formula & system & functional & remark & result \\
\hline
hydroxylated (-111) facet of m-HfO2 bearing 2.3 terminal and 2.3 bridging OH groups plus 2.3 adsorbed H2O per nm² & surface O atom (bonded to 3 Hf; 1.7 Å below the surface's top heavy atom; one of 6 alike) & r2SCAN ΔSCF on r2SCAN+rVV10 geometries & its lab check passed, but had no case like this & O 1s binding energy (referenced to the vacuum level, calibrated to one measured line) 534.41 eV; O 1s BE shift from the substrate signal -0.33 eV; O 1s initial-state shift vs. the substrate line -0.33 eV; O 1s core-level shift from the substrate line (final-state part only) 0.00 eV \\
α-cristobalite SiO2(101) with 4.9 single silanols per nm² & O atom (in C9H21HfO3; bonded to C and Hf; accepting an H bond from O; one of 3 alike) of the adsorbed product of the step O-H* + Hf(OiPr)4 → O-Hf(OiPr)3* + iPrOH, coverage 0.61 per nm² & HSE06 ΔSCF on r2SCAN+rVV10 geometries & its lab check passed, but had no case like this; the product may have lower forms & O 1s XPS peak position on a binding-energy scale zeroed at the adsorbate-free surface's vacuum level and calibrated with one measured line 536.64 eV; O 1s BE shift from the substrate signal -1.32 eV \\
hydroxyl-terminated α-Al2O3(0001) at a bridging OH coverage of 15.3 nm⁻² & surface O atom (bonded to Al, and to W of the adsorbate; 0.5 Å above the adsorbate-free surface's top heavy atom) beside the adsorbed product of the step O-H* + WF6 → O-WF5* + HF, adsorbate coverage of 0.73 per nm² & r2SCAN ΔSCF on r2SCAN+rVV10 geometries & its lab check passed, but had no case like this; the product may have lower forms & O 1s XPS peak position on a binding-energy scale zeroed at the adsorbate-free surface's vacuum level and calibrated with one measured line 535.73 eV; O 1s BE shift from the substrate signal 1.49 eV; O 1s initial-state shift vs. the substrate line 2.02 eV; O 1s core-level shift from the substrate line (final-state part only) -0.53 eV \\